amorphous phase of In-Ga-Zn-O with 3:2:1 cation stoichiometry, O atom (bonded to 2 In, 1 Ga and 1 Zn; 3.39 Å from the defect) at an O vacancy holding two H (charge +2; as one H on metal and a hydroxyl; the missing O was bonded to 2 In and 1 Zn; nearest metals In at 1.9 Å, Zn at 2.3 Å, In at 2.6 Å, Ga at 2.9 Å and Ga at 3.3 Å); LAK on r²SCAN geometries (remark: such values missed their lab check; a learned potential made the glass); oxygen-17 quadrupolar coupling C_Q: -1.38 MHz
amorphous In-Ga-Zn oxide (In:Ga:Zn = 1:1:2), O atom (bonded to 1 In, 1 Ga and 1 Zn; 3.26 Å from the defect) at an O vacancy holding one H (charge +1; as H on metal; the missing O was bonded to 2 Ga and 1 Zn; nearest metals Ga at 1.8 Å, Ga at 2.1 Å, Ga at 3.2 Å, Zn at 3.4 Å and Zn at 3.4 Å); LAK on r²SCAN geometries (remark: such values missed their lab check; a learned potential made the glass; includes a lasting rearrangement of the glass); oxygen-17 quadrupolar coupling C_Q: 4.72 MHz
amorphous In-Zn-O with In:Zn = 1:1, O atom (bonded to 4 In; 3.22 Å from the defect) at interstitial H (charge -1; as H on metal; nearest metals Zn at 1.6 Å, In at 1.9 Å, Zn at 2.4 Å, Zn at 2.7 Å and In at 2.8 Å); HSE06 on r²SCAN geometries (remark: such values missed their lab check; a learned potential made the glass; usually not the lowest form at this charge); oxygen-17 quadrupolar coupling C_Q: -3.28 MHz
a-InGaZnO4 (cooling rate 3 K/ps), O atom (bonded to 2 In and 2 Ga; 3.10 Å from the defect) at an O vacancy (charge +2; the missing O was bonded to 3 In; nearest metals In at 2.3 Å, In at 2.6 Å, In at 2.7 Å, Ga at 2.8 Å and Ga at 3.1 Å); HSE06 on r²SCAN geometries (remark: such values missed their lab check; a learned potential made the glass); oxygen-17 quadrupolar coupling C_Q: -2.04 MHz
amorphous phase of In-Ga-Zn-O with 1:3:6 cation stoichiometry, O atom (bonded to 1 Ga and 2 Zn at 1.79 to 1.93 Å), non-defective cell, melt-quench realization 4; r²SCAN with semicore states (remark: such values missed their lab check; a learned potential made the glass; the sign means little, as η is near 1); oxygen-17 quadrupolar coupling C_Q: -4.59 MHz
amorphous In-Ga-O with In:Ga = 1:1, O atom (bonded to 2 In and 1 Ga; 2.77 Å from the defect) at interstitial H (charge -1; as a hydroxyl; nearest metals In at 2.6 Å, In at 2.7 Å, Ga at 2.8 Å, In at 2.8 Å and In at 3.0 Å); DFT (r2SCAN) (remark: such values missed their lab check; a learned potential made the glass; the structure isn't a minimum in HSE06; metals trap two of the electrons, and in HSE06 such forms are almost never as stable as charge +1; includes a lasting rearrangement of the glass); oxygen-17 quadrupolar coupling C_Q: 5.29 MHz; asymmetry ηQ of the quadrupole coupling tensor: 0.49
amorphous Ga-Zn-O with Ga:Zn = 5:1, O atom (bonded to 3 Ga at 1.86 to 1.90 Å) (the 3rd highest in coupling of 3 such), non-defective cell, melt-quench realization 2; DFT (r2SCAN) (remark: such values missed their lab check; a learned potential made the glass); oxygen-17 quadrupolar coupling C_Q: 4.59 MHz; asymmetry ηQ of the quadrupole coupling tensor: 0.34
amorphous phase of In-Ga-Zn-O with 1:1:4 cation stoichiometry, O atom (bonded to 1 In, 1 Ga and 2 Zn; to 1 In and 2 Zn without the defect; 2.93 Å from the defect) at interstitial H (charge -1; as H on metal; nearest metals Zn at 1.6 Å, Zn at 1.7 Å, Zn at 2.9 Å, Ga at 3.2 Å and In at 3.5 Å); DFT (r2SCAN) (remark: such values missed their lab check; a learned potential made the glass; usually not the lowest form at this charge; includes a lasting rearrangement of the glass); oxygen-17 quadrupolar coupling C_Q: 2.78 MHz; asymmetry ηQ of the quadrupole coupling tensor: 0.85
amorphous phase of In-Ga-Zn-O with 4:2:3 cation stoichiometry, O atom (bonded to 2 In and 2 Zn; 3.21 Å from the defect) at an O vacancy (charge 0; the missing O was bonded to 2 In, 1 Ga and 1 Zn; nearest metals In at 1.7 Å, Zn at 1.9 Å, In at 2.5 Å, Ga at 2.6 Å and Zn at 3.5 Å); HSE06 on r²SCAN geometries (remark: such values missed their lab check; a learned potential made the glass; it may ionize in a larger cell); oxygen-17 quadrupolar coupling C_Q: -3.36 MHz
amorphous phase of In-Ga-Zn-O with 5:1:3 cation stoichiometry, O atom (bonded to 3 In; 3.80 Å from the defect) at an O vacancy (charge 0; the missing O was bonded to 3 In; nearest metals In at 2.0 Å, Zn at 2.2 Å, In at 2.4 Å, In at 2.5 Å and In at 2.9 Å); HSE06 on r²SCAN geometries (remark: such values missed their lab check; a learned potential made the glass; the structure isn't a minimum in HSE06; it may ionize in a larger cell); oxygen-17 quadrupolar coupling C_Q: 6.93 MHz
amorphous phase of In-Ga-Zn-O with 10:1:1 cation stoichiometry, O atom (bonded to 3 In and 1 Ga at 1.82 to 2.46 Å), non-defective cell, melt-quench realization 1; r²SCAN with semicore states (remark: such values missed their lab check; a learned potential made the glass); oxygen-17 quadrupolar coupling C_Q: 3.44 MHz
amorphous phase of In-Ga-Zn-O with 1:3:2 cation stoichiometry, O atom (bonded to 2 In, 1 Ga and 1 Zn; 2.57 Å from the defect) at interstitial H (charge -1; as H on metal; nearest metals In at 1.8 Å, Zn at 2.0 Å, In at 2.8 Å, Ga at 2.9 Å and Zn at 3.2 Å); LAK on r²SCAN geometries (remark: such values missed their lab check; a learned potential made the glass; usually not the lowest form at this charge); oxygen-17 quadrupolar coupling C_Q: 3.63 MHz
amorphous phase of In-Ga-Zn-O with 2:3:1 cation stoichiometry, O atom (bonded to 3 Ga at 1.80 to 1.90 Å), non-defective cell, melt-quench realization 1; r²SCAN with semicore states (remark: such values missed their lab check; a learned potential made the glass); oxygen-17 quadrupolar coupling C_Q: 5.17 MHz
amorphous Ga-Zn-O with Ga:Zn = 1:1, O atom (bonded to 2 Ga and 1 Zn; 3.66 Å from the defect) at interstitial H (charge -1; as H on metal; nearest metals Ga at 1.6 Å, Zn at 2.4 Å, Ga at 3.0 Å, Ga at 3.2 Å and Zn at 3.3 Å); DFT (r2SCAN) (remark: such values missed their lab check; a learned potential made the glass; usually not the lowest form at this charge); oxygen-17 quadrupolar coupling C_Q: 5.92 MHz; asymmetry ηQ of the quadrupole coupling tensor: 0.04
amorphous In-Ga-Zn oxide (In:Ga:Zn = 1:4:1), O atom (bonded to 3 Ga and 1 Zn; 2.29 Å from the defect) at an O vacancy holding one H (charge -1; as H on metal; the missing O was bonded to 3 Ga; nearest metals Ga at 1.8 Å, Ga at 2.0 Å, Ga at 2.3 Å, In at 2.8 Å and Ga at 2.9 Å); LAK on r²SCAN geometries (remark: such values missed their lab check; a learned potential made the glass; metals trap two of the electrons, and in HSE06 such forms are almost never as stable as charge +1; includes a lasting rearrangement of the glass); oxygen-17 quadrupolar coupling C_Q: 4.12 MHz
amorphous In-Zn-O with In:Zn = 5:1, O atom (bonded to 3 In; 3.50 Å from the defect) at an O vacancy holding two H (charge +2; as one H on metal and a hydroxyl; the missing O was bonded to 3 In; nearest metals In at 2.1 Å, In at 2.1 Å, In at 2.3 Å, In at 3.4 Å and In at 3.6 Å); DFT (r2SCAN) (remark: such values missed their lab check; a learned potential made the glass; includes a lasting rearrangement of the glass); oxygen-17 quadrupolar coupling C_Q: 4.59 MHz; asymmetry ηQ of the quadrupole coupling tensor: 0.63
amorphous phase of In-Ga-Zn-O with 5:1:6 cation stoichiometry, O atom (bonded to 3 In and 1 Zn at 2.00 to 2.27 Å), non-defective cell, melt-quench realization 1; HSE06 on r²SCAN geometries (remark: such values missed their lab check; a learned potential made the glass); oxygen-17 quadrupolar coupling C_Q: 1.77 MHz
amorphous phase of In-Ga-Zn-O with 2:2:1 cation stoichiometry, O atom (bonded to 2 In and 1 Ga at 1.86 to 2.23 Å), non-defective cell, melt-quench realization 4; r²SCAN with semicore states (remark: such values missed their lab check; a learned potential made the glass); oxygen-17 quadrupolar coupling C_Q: 5.67 MHz
amorphous Ga-Zn-O with Ga:Zn = 1:5, O atom (bonded to 1 Ga and 2 Zn; 3.55 Å from the defect) at an O vacancy holding two H (charge 0; as two H on metals; the missing O was bonded to 2 Ga and 1 Zn; nearest metals Ga at 1.7 Å, Zn at 1.9 Å, Ga at 2.9 Å, Zn at 3.4 Å and Zn at 3.6 Å); HSE06 on r²SCAN geometries (remark: such values missed their lab check; a learned potential made the glass; includes a lasting rearrangement of the glass); oxygen-17 quadrupolar coupling C_Q: 4.41 MHz
amorphous phase of In-Ga-Zn-O with 3:1:2 cation stoichiometry, O atom (bonded to 2 In and 2 Zn at 2.01 to 2.28 Å), non-defective cell, melt-quench realization 7; HSE06 on r²SCAN geometries (remark: such values missed their lab check; a learned potential made the glass); oxygen-17 quadrupolar coupling C_Q: -1.54 MHz
amorphous In-Zn-O with In:Zn = 1:5, O atom (bonded to 1 In and 3 Zn; 3.54 Å from the defect) at interstitial H (charge +1; as a hydroxyl; nearest metals Zn at 2.4 Å, In at 2.8 Å, Zn at 2.8 Å, Zn at 2.8 Å and In at 2.9 Å); LAK on r²SCAN geometries (remark: such values missed their lab check; a learned potential made the glass; includes a lasting rearrangement of the glass); oxygen-17 quadrupolar coupling C_Q: -2.22 MHz
amorphous phase of In-Ga-Zn-O with 2:1:2 cation stoichiometry, O atom (bonded to 1 Ga and 2 Zn at 1.84 to 1.92 Å), non-defective cell, melt-quench realization 4; HSE06 on r²SCAN geometries (remark: such values missed their lab check; a learned potential made the glass); oxygen-17 quadrupolar coupling C_Q: 5.33 MHz
amorphous In2O3, O atom (bonded to 4 In; 3.01 Å from the defect) at an O vacancy holding two H (charge +2; as one H on metal and a hydroxyl; the missing O was bonded to 4 In; nearest metals In at 2.1 Å, In at 2.5 Å, In at 2.8 Å, In at 2.9 Å and In at 3.5 Å); HSE06 on r²SCAN geometries (remark: such values missed their lab check; a learned potential made the glass); oxygen-17 quadrupolar coupling C_Q: 1.00 MHz
amorphous In-Ga-O with In:Ga = 3:1, O atom (bonded to 4 In at 2.12 to 2.39 Å), non-defective cell, melt-quench realization 2; HSE06 on r²SCAN geometries (remark: such values missed their lab check; a learned potential made the glass); oxygen-17 quadrupolar coupling C_Q: 3.50 MHz